Simulation summary

At the r²SCAN level, TiCo3 in Fm-3m, cubic shows a net magnetization of 1.1 μB/atom.
At the r²SCAN level, CrVHfN3 in P3m1, trigonal shows a net magnetization of 0.5 μB/atom.